Calculated properties

Within HSE06 with spin–orbit coupling, holes in Cu3VSe2S2 (Cmm2) is found to have a peak relaxation-time-normalized power factor at 300 K with S at least 100 μV K⁻¹ in absolute value of 12 ×10¹⁰ W/(m K² s).
Hole carriers in Cu2ZrTeS2 (C2/m) was studied in HSE06 with spin–orbit coupling, where its (S²σ/τ)_max at T = 300 K equals 6.5 ×10¹⁰ W/(m K² s), its (S²σ/τ)_max at T = 600 K equals 13 ×10¹⁰ W/(m K² s) and its (S²σ/τ)_max at T = 900 K equals 18 ×10¹⁰ W/(m K² s).